Formula	Space group	Functional	Remark	E_mix (ref. Hf₂MoC₂N and Ti₂MoC₂N, both Imm2) [meV/atom]
HfTi3Mo2C4N2	C2	TM	doubtful: the cell and its end members may not have kept one structure	6.299